Computed values

[PET-MAD-S 1.6 (machine-learned potential)] Ge2Si7C3 (Cm): shear modulus (VRH average) = 83.35 GPa, Young's modulus (Voigt–Reuss–Hill average) = 203.0 GPa, Poisson's ratio (Voigt–Reuss–Hill average) = 0.218, Vickers hardness H_V from an empirical formula = 12.59 GPa, v_L (polycrystal) = 8.139 km s⁻¹, transverse elastic wave velocity in the polycrystal = 4.889 km s⁻¹
[PET-OMat-S (machine-learned potential)] SrCoInO₆ (P3̄1c, No. 163): shear modulus (VRH average) = 30.25 GPa, Young's modulus (Voigt–Reuss–Hill average) = 79.86 GPa, C11 = 134.0 GPa, C12 = 77.67 GPa, C13 = 46.58 GPa, C33 = 86.83 GPa
[SevenNet-0 (machine-learned potential)] Zn3Hg2SeTe4 (R3m): shear modulus (VRH average) = 12.02 GPa, Young's modulus (Voigt–Reuss–Hill average) = 32.76 GPa, C11 = 56.36 GPa, C12 = 30.71 GPa, C13 = 29.07 GPa, C33 = 67.50 GPa
[GGA-PBEsol] MoRh₃Al₂ (P4/mmm, No. 123): shear modulus (VRH average) = 135.0 GPa, Young's modulus (Voigt–Reuss–Hill average) = 341.0 GPa, C11 = 438.0 GPa, C12 = 115.8 GPa, C13 = 174.6 GPa, C33 = 354.4 GPa
[PET-OMat-S+D3(BJ) (machine-learned potential)] MgMn₄SeTe₄ (R3m, No. 160): shear modulus (VRH average) = 8.34 GPa, Young's modulus (Voigt–Reuss–Hill average) = 23.19 GPa, C11 = 49.08 GPa, C12 = 28.44 GPa, C13 = 26.24 GPa, C33 = 56.54 GPa
[PET-OMat-S (machine-learned potential)] ZrTiSi (I4/mmm, No. 139): shear modulus (VRH average) = 65.34 GPa, Young's modulus (Voigt–Reuss–Hill average) = 167.0 GPa, C11 = 174.0 GPa, C12 = 116.8 GPa, C13 = 74.35 GPa, C33 = 249.2 GPa
[MACE-MPA-0 (machine-learned potential)] Hf₂CrZn (P4/mmm, No. 123), lattice fixed to that of Ti₂CrZn: shear modulus (VRH average) = 57.94 GPa, Young's modulus (Voigt–Reuss–Hill average) = 161.2 GPa, C11 = 332.3 GPa, C12 = 188.4 GPa, C13 = 230.2 GPa, C33 = 259.5 GPa
[PET-MAD-S 1.6 (machine-learned potential)] LiNaAl₂Se₄ (I4̄2m, No. 121), lattice fixed to that of LiAgAl₂Se₄: shear modulus (VRH average) = 13.06 GPa, Young's modulus (Voigt–Reuss–Hill average) = 35.88 GPa, C11 = 63.07 GPa, C12 = 47.33 GPa, C13 = 35.66 GPa, C33 = 63.84 GPa
[MACE-MPA-0 (machine-learned potential)] GeN (Pnnm, No. 58): shear modulus (VRH average) = 40.60 GPa, Young's modulus (Voigt–Reuss–Hill average) = 105.5 GPa, Poisson's ratio (Voigt–Reuss–Hill average) = 0.299, v_L (polycrystal) = 5.531 km s⁻¹, transverse elastic wave velocity in the polycrystal = 2.962 km s⁻¹, θ_D^el = 394.6 K
[PET-MAD-S 1.6+D3(BJ) (machine-learned potential)] BaSrCaPbSe₄ (P1, No. 1): shear modulus (VRH average) = 29.65 GPa, Young's modulus (Voigt–Reuss–Hill average) = 73.76 GPa, highest phonon frequency at q = 0 for the cell used in the calculation = 204.4 cm^-1, energy relative to the ordered P2/m structure = -8.489 meV/atom, Poisson's ratio (Voigt–Reuss–Hill average) = 0.244, v_L (polycrystal) = 4.017 km s⁻¹
[SevenNet-l3i5 (machine-learned potential)] BaCuO₆I (P3̄1m, No. 162): shear modulus (VRH average) = 16.36 GPa, Young's modulus (Voigt–Reuss–Hill average) = 45.08 GPa, highest phonon frequency at q = 0 for the cell used in the calculation = 520.7 cm^-1, energy relative to the ordered P312 structure = 345.9 meV/atom, Poisson's ratio (Voigt–Reuss–Hill average) = 0.378, v_L (polycrystal) = 4.121 km s⁻¹
[PET-OMat-S (machine-learned potential)] ScZrBi (P4/nmm, No. 129): shear modulus (VRH average) = 13.76 GPa, Young's modulus (Voigt–Reuss–Hill average) = 38.73 GPa, C11 = 70.83 GPa, C12 = 68.28 GPa, C13 = 55.45 GPa, C33 = 143.8 GPa